Calculated properties

La2YP2 (I4/mmm) was studied in r²SCAN, where its theoretical density equals 4.68 g cm⁻³, its E_coh equals 5.15 eV per atom and its Fermi-level density of states equals 0.76 per eV per atom.

Mg2Ni3Be (P63/mmc) was studied in r²SCAN, where its theoretical density equals 5.26 g cm⁻³, its energy relative to the most stable decomposition products equals 31 meV/atom, its E_coh equals 3.75 eV per atom and its Fermi-level density of states equals 0.51 per eV per atom.

Li2ZnGeO4 (lithium zinc germanate) (I-42m) was studied in HSE06, where its calculated lowest direct bandgap equals 4.92 eV and its theoretical density equals 4.18 g cm⁻³.

Within r2SCAN+rVV10, Tl3TaTe4 (I-43m) is found to have a cell volume per atom of 35.6 Å³ per atom.

ZnTiN2 (zinc titanium nitride) (P3m1) was studied in HSE06, where its total magnetic moment per atom equals 0.00 μ_B/atom.

Within r²SCAN, SrLaC3 (I213) is found to have a maximum magnetic moment on an individual atom of 0.18 μ_B, a magnetisation μ_0M of 0.12 T, a magnitude of the spin polarisation P at the Fermi energy of 10 % and an energy of the lowest non-ferromagnetic order relative to the ferromagnetic state of 47 meV per magnetic atom.

Within r²SCAN, LiV2O4 (Pmc21) is found to have a theoretical density of 4.22 g cm⁻³, an energy relative to the most stable decomposition products of 4 meV/atom, an E_coh of 5.80 eV per atom and a Fermi-level density of states of 0.31 per eV per atom.

Within r2SCAN+U+rVV10, CrTiF5 (C2/c) is found to have a theoretical density of 3.46 g cm⁻³ and an energy relative to the most stable decomposition products of 24 meV/atom.

Within r²SCAN, Rb2OsO4 (P63/mcm) is found to have a total magnetic moment per atom of 0.00 μ_B/atom.

Tl2Cu8S7 (I-4m2) was studied in r2SCAN+rVV10, where its enthalpy of formation equals -0.32 eV per atom.

double perovskite Sr2ScNbO6 (P21/c) (temperature: 1600) was studied in PET-MAD, by heating in classical dynamics, where its temperature of the first symmetry change of the time-averaged structure in molecular dynamics with a universal interatomic potential equals 350 K.

NiAs-type manganese(II) selenide (transition: Néel) was studied in r2SCAN linear response, mean field, where its T_N^MFA (linear response) equals 631 K.